First-principles data

PbSi2C3 [P3m1], at 6 GPa
functional: PBE
lowest optical phonon at the zone centre (negative if imaginary): 98.38 cm⁻¹

WGe [P-6m2]
functional: PBEsol
lowest optical phonon at the zone centre (negative if imaginary): 219.8 cm⁻¹

hexagonal ordered In0.5Ga0.5Te [No. 186]
functional: PET-OMAD-S+D3(BJ) (machine-learned potential)
lowest optical phonon at the zone centre (negative if imaginary): 22.52 cm⁻¹

rhombohedral ordered Si0.5Ge0.5 [No. 166]
functional: PBE
lowest optical phonon at the zone centre (negative if imaginary): 77.79 cm⁻¹

CrB-type CaSi [Cmcm]
functional: r2SCAN
lowest optical phonon at the zone centre (negative if imaginary): 151.9 cm⁻¹

tetragonal ordered PbSe0.5Te0.5 [No. 123]
functional: GFN1-xTB (tight binding)
lowest optical phonon at the zone centre (negative if imaginary): -76.83 cm⁻¹

trigonal ZnMn2Te3 [No. 164]
functional: MACE-MPA-0 (machine-learned potential)
lowest optical phonon at the zone centre (negative if imaginary): 43.00 cm⁻¹

monoclinic ordered HfSi0.75Ge0.25 [No. 10]
functional: PBEsol
lowest optical phonon at the zone centre (negative if imaginary): 37.86 cm⁻¹

orthorhombic Al9NiTaTi [No. 42]
functional: PET-OMat-S (machine-learned potential)
lowest optical phonon at the zone centre (negative if imaginary): -38.46 cm⁻¹

cubic PbAuYMg [No. 216], -1% isotropic strain within the (001) plane
functional: SevenNet-0 (machine-learned potential)
lowest optical phonon at the zone centre (negative if imaginary): 47.47 cm⁻¹

ordered MoTe1.5S0.5, free-standing 2D crystal
functional: Stillinger-Weber (force field)
lowest optical phonon at the zone centre (negative if imaginary): 92.40 cm⁻¹

rock-salt silver monobromide [No. 225], -1% isotropic strain within the (111) plane
functional: PET-MAD-S 1.6+D3(BJ) (machine-learned potential)
lowest optical phonon at the zone centre (negative if imaginary): 83.79 cm⁻¹